First-principles data

At the OFR2 level, ordered Ga0.75Al0.25P (R3m) (-1.6% uniaxial deformation along [0001]) shows a computed direct band gap of 1.679 eV.